With r²SCAN+D3(BJ), we obtain for monoclinic F6 K2 Pb1 Sn1 in Pm, monoclinic (remark: doubtful: it includes the strain energy of another functional's geometry) an energy of mixing ΔE_mix (reference states: KSnF₃ and KPbF₃, both in space group P21/m) of -0.185 meV/atom.